Calculated properties

trigonal Mg$_2$VO$_3$ [P-3m1] by r2SCAN+U => spin-spiral stabilization energy relative to the most stable collinear configuration 9.7 meV per magnetic atom, twist rate of the spin spiral 805 ° per nm, spin-spiral period 4 Å, spin-spiral turn angle between the closest neighbors that turn, measured from collinear alignment 60 °
orthorhombic ScWO$_4$ [Cmmm] by r2SCAN+U => spin-spiral stabilization energy relative to the most stable collinear configuration 0.2 meV per magnetic atom
crednerite CuMnO$_2$ by r2SCAN+U+rVV10 => spin-spiral stabilization energy relative to the most stable collinear configuration 0.0 meV per magnetic atom, spin-spiral turn angle between the closest neighbors that turn, measured from collinear alignment 0.00 °, twist rate of the spin spiral 0 ° per nm
monoclinic CaFe$_3$Si$_4$O$_{12}$ [C2] by r2SCAN+U => spin-spiral stabilization energy relative to the most stable collinear configuration 0.0 meV per magnetic atom, fraction of the spin-twist energy cost canceled by competing exchange interactions 0.00 %, spin-spiral turn angle between the closest neighbors that turn, measured from collinear alignment 0.00 °, twist rate of the spin spiral 0 ° per nm
K3FeAs2O6 [P-3m1] by r2SCAN+U => spin-spiral stabilization energy relative to the most stable collinear configuration 0.1 meV per magnetic atom
tetragonal Fe$_2$Ir$_3$ [I4/mmm] by DFT (r2SCAN) => spin-spiral stabilization energy relative to the most stable collinear configuration 0.0 meV per magnetic atom, twist rate of the spin spiral 0 ° per nm, spin-spiral turn angle between the closest neighbors that turn, measured from collinear alignment 0.00 °, fraction of the spin-twist energy cost canceled by competing exchange interactions 25 %
β-Mn2V2O7 [C2/m] by r2SCAN+U => spin-spiral stabilization energy relative to the most stable collinear configuration 0.0 meV per magnetic atom, fraction of the spin-twist energy cost canceled by competing exchange interactions 5 %, spin-spiral turn angle between the closest neighbors that turn, measured from collinear alignment 0.00 °, twist rate of the spin spiral 0 ° per nm
orthorhombic KCuNb$_3$O$_9$ [Pnc2] by r2SCAN+U => spin-spiral stabilization energy relative to the most stable collinear configuration 0.0 meV per magnetic atom, spin-spiral turn angle between the closest neighbors that turn, measured from collinear alignment 0.00 °, twist rate of the spin spiral 0 ° per nm
orthorhombic Cu$_3$VO$_6$ [Cmc2$_1$] by r2SCAN+U => spin-spiral stabilization energy relative to the most stable collinear configuration 0.0 meV per magnetic atom, fraction of the spin-twist energy cost canceled by competing exchange interactions 100 %, spin-spiral turn angle between the closest neighbors that turn, measured from collinear alignment 0.00 °, twist rate of the spin spiral 0 ° per nm